Calculated properties

amorphous TiO₂ surface with an OH density of 4.1 nm⁻², reaction [C6H5N]H* + Ti(NMe2)4 → [C6H5N]Ti(NMe2)3* + HNMe2 (Ti(NMe2)4 = tetrakis(dimethylamido)titanium) at a full inhibitor layer of aniline (bound by aniline + OH* → C6H6N* + H2O; 2.7 per nm²), A = 1.46 nm² per cell by r²SCAN+rVV10 (remark: not checked against measurements; one patch of a glass that a learned potential made) => energy of the transition state with respect to the separated reactants -0.10 eV, surface reaction barrier starting from the adsorbed state 1.03 eV, reaction energy to the adsorbed products, relative to the separated reactants -1.46 eV, reaction energy including product desorption, relative to the separated reactants -0.93 eV
ferroelectric orthorhombic hafnium oxide, V_Hf, charge -3, spin 1/2, about C1 symmetry, nucleus: Hf with 7 O at 2.03 to 2.26 Å, 3.2 Å from the atom with the most spin by DD-PBE0 on HSE06 geometries (remark: this charge is never the stable one; the electron may be partly the host's own) => N↑ − N↓ in the atom's Voronoi cell -0.003 electrons
cubic molybdenum (Im-3m), free-standing 1.73 nm thick (100) film, 11 ML thick by RPBE on rescaled r²SCAN geometries => electronic density of states at the Fermi energy, N(EF) 0.805 states/(eV atom)
[In(C₁₀H₁₂N₂O₈)(H₂O)₂]⁻ dissolved in water, dodecahedral, singlet, ligand bound by 2 amine N and 4 carboxyl O; ligand, in any protonation state: ethylenediaminetetraacetate by B3LYP-D4/C-PCM with 12 explicit outer waters => In–O(ligand carboxyl) bond distance (mean) 2.251 Å, mean indium–amine nitrogen bond length 2.477 Å, average indium–water bond length 2.353 Å, H-bond count with outer waters (solute as donor) 4, number of HOH···solute hydrogen bonds from the outer waters 9
amorphous SiO2 with 4.1 F per nm², surface Si atom (bonded to F and 2 O, and to O of the adsorbate; 1.2 Å below the adsorbate-free surface's top heavy atom) beside reacted butanal (inserted into a surface Si-O bond), coverage 0.69 per nm² by r²SCAN+rVV10 (remark: one small patch, and a learned potential made the glass; the surface is metastable, as it has a lower form; other products may be lower) => length of the Si–F bond 1.57 Å, shortest Si–O bond 1.60 Å, length of the longest silicon–oxygen bond 1.61 Å, Si–O(ads) bond length 1.60 Å
reaction CHC(O)CH₂O* + O* → CHC(O)CHO* + OH* on the Cu(111) surface by harmonic transition-state theory on r²SCAN+rVV10//rev-vdW-DF2 (remark: the same calculation in rev-vdW-DF2 missed its lab check on barriers) => log10 of the forward reaction rate per site in s⁻¹ at unit coverages and 200 °C -0.1, log10 of the forward reaction rate per site in s⁻¹ at unit coverages and 300 °C 2.3, log10 of the forward reaction rate per site in s⁻¹ at unit coverages and 400 °C 3.9, log10 kb (s⁻¹ per site, unit coverages) at 300 °C -0.6
interstitial F in amorphous InGaZnO4 (cooled at 3 K/ps), mean over 3 sites with 1 Ga + 2 Zn around the defect's anion, Fermi level at the conduction band minimum, against ½F2 by hybrid DFT (HSE06) (remark: a learned potential made the glass; not checked against measurements) => formation energy at charge -1 -2.88 eV
ZrO₂ with the monoclinic P21/c structure and dual cation substitution by Sc (12.5%) and Ta (12.5%), fully relaxed, single Zr₂₄Sc₄Ta₄O₆₄ SQS by r²SCAN+rVV10 (remark: not checked against measurements) => ε∞ (mean) 4.94
H₂F₃⁻-induced Ge–Ge cleavage of Ge(GeH₃)(OH)₂-GeH₃ in water (cluster model for Ge), 3 additional explicit water molecules, 1 M etchant, associative mechanism by ωB97M-V/SMD//B3LYP-D4 (remark: this method missed its lab check; ωB97M-V's barriers for Ge and SiGe are far above those from measured etch rates) => gas-phase electronic energy term in the Gibbs free energy barrier ΔG‡ at 25 °C -11.7 kJ mol⁻¹, solvation contribution to the Gibbs free energy of activation (implicit solvent, 25 °C) 82.6 kJ mol⁻¹, ZPE correction to the activation free energy at 25 °C -8.3 kJ mol⁻¹, thermal enthalpy term in the activation free energy at 25 °C -0.6 kJ mol⁻¹, entropic contribution (−TΔS‡) to the Gibbs free energy of activation at 25 °C 56.9 kJ mol⁻¹
the asymmetric 25.9° tilt grain boundary about [111], (-9 16 -7)/(-1 1 0) in fcc Ir by r²SCAN + Landauer transport (remark: this method missed its lab check) => specific resistance 0.636 fΩ m², mean electron reflectivity seen from the (-9 16 -7) grain 55.6 %, mean electron reflectivity seen from the (-1 1 0) grain 56.5 %, Landauer G/A 0.8812 ×10¹⁵ S/m²
gas-phase oxidative addition WCp2 + SiH2Cl2 → WH(SiHCl2)Cp2 by ωB97X-D3(BJ) => entropy of activation along the spin-triplet route from free reactants at 298 K (1 bar standard state) -186.6 J/(mol K), ΔZPE‡ relative to separated reactants (triplet path) 4.0 kJ mol⁻¹
the gas-phase reaction Ge(Me-amd)2 → Ge(Me-amd) + Me-amd, Me-amd: N,N'-dimethylacetamidinato by r²SCAN-D4//PBE0-D3(BJ) (remark: not checked against measurements) => bond dissociation enthalpy at 298 K 274.3 kJ mol⁻¹
lone Rh atom on a substrate-free h-BN monolayer having a single vacancy at an N site by r²SCAN+rVV10 (remark: this method missed its lab check) => binding energy at the global-minimum site with respect to the free atom, positive if bound 7.37 eV, penetration transition-state energy vs. free atom -3.24 eV, E_f at the lowest-energy site (μ_Rh = bulk Rh) -1.59 eV, energy relative to bulk Rh at the transition state for passing through 2.55 eV, energy of the lowest-energy site referenced to the adatom on the pristine sheet -6.37 eV, energy at the through-sheet saddle point with respect to an adatom on the defect-free sheet -2.24 eV
isolated neutral Mg–Sr diatomic system, lowest state found, a positive value means Sr is the positive end of the dipole by scalar-relativistic r²SCAN => dipole moment at R = 3 Å -0.47 D, dipole moment at R = 3.25 Å -0.30 D, dipole moment at R = 3.5 Å -0.06 D, dipole moment at R = 3.75 Å 0.11 D
hydroxylated (-111) surface of monoclinic ZrO₂, with 4.5 bridging OH groups per nm², reaction [C4H9S]* + MoCl5 → Cl* + [C4H9S]MoCl4 at a full inhibitor layer of butanethiol (bound by BuSH + OH* → C4H9S* + H2O; 3.0 per nm²), less one molecule per cell,, A = 1.33 nm² per cell by HSE06-D3(BJ)//r²SCAN+rVV10 (remark: not checked against measurements; in the adsorbed product the ligand only bridges to the surface) => reaction energy to the adsorbed products, relative to the separated reactants -2.49 eV
the (211) twin boundary in C11b WSi2 by DFT (PBEsol) (remark: not checked against measurements) => GB energy 1.594 J/m²